formula & space group & theory & density of states within about 0.2 eV of the Fermi level [states/eV per atom] & spin polarisation near the Fermi level [%] & shear modulus (Hill average) [GPa] & Young's modulus (Hill average) [GPa] & elastic constant C11 [GPa] & elastic constant C12 [GPa] \\
\hline
Zr$_2$FeN & P6$_3$/mmc & LDA & 0.531 & -6.65 & 82.87 & 216.9 & 322.4 & 117.1 \\